Q: What does r²SCAN give for Si-B-O glass (cation ratio Si:B = 59:41) (remark: a learned potential made the glass)?
A: The total dielectric constant (electronic + ionic) is 3.671.